Computed values

[PBEsol] indium (Im3̄m, No. 229), Bi_In, site fraction 1/32 (remark: doubtful): density of states within about 0.4 eV of the Fermi level = 0.554 states/eV per atom